Calculated properties

Formula, Space group, Case, Functional, Remark, Solution energy (against bulk Sb and N2) [eV]
V2N (divanadium nitride), P-31m, "Sb atom occupying a N lattice site, energetically preferred site among the inequivalent ones", optB86b-vdW on r2SCAN geometries, not checked against measurements, 8.90